rev-vdW-DF2 gives CNTi3W (#44) (remark: doubtful: it includes the strain energy of another functional's geometry) a heat of formation of -0.9 eV per atom.